Simulation summary

Ga$_{2}$AlBN$_{4}$ in R3m, no. 160 was studied in r²SCAN, where its formation energy equals -0.79 eV/atom.

NbRh2Al3 in P4/mmm (+1% biaxial strain in the (001) plane) was studied in r2SCAN+rVV10, where its density of states within about 0.2 eV of the Fermi level equals 0.376 states/eV per atom, its energy relative to the unstrained cell equals 2.571 meV/atom and its mean in-plane stress, positive in tension equals 2.856 GPa.